Hf2InN in R-3m by HSE06 (remark: without LO-TO splitting) → highest Γ-point phonon frequency 540 cm⁻¹
Hf2TiSe4S2 in P-1 by HSE03 (remark: doubtful) → CBM effective mass 0.56 m₀
ZnTi in P-6m2 by HSE06 → DOS within ~0.2 eV of E_F 0.571 states/eV per atom
Y4Te3Se2S2 in C2 by TM → volume 28.2 Å3/atom
Mg2InRu3Ir3Sn3 in Imm2 by SevenNet-l3i5 (machine-learned potential) → arithmetic mean of the Voigt and Reuss shear moduli 26.24 GPa, Young's modulus (Voigt–Reuss–Hill average) 74.14 GPa, highest zone-center phonon frequency of the computed cell 243.2 cm⁻¹, excess enthalpy over a mechanical mixture of F-43m MgRuIrSn and F-43m InRuIrSn -6.805 meV atom⁻¹, VRH Poisson's ratio 0.413, v_L (polycrystal) 3.873 km/s
NiCN2 in R-3m, -4.5% biaxial strain in the (0001) plane by r2SCAN+rVV10 → net spin moment 0.00 μB/atom
Si7C in Amm2, -2% biaxial strain in the (010) plane by r²SCAN → volume 16.9 Å3/atom
BaRhInSn in R3m by r²SCAN → heat of formation -0.55 eV/atom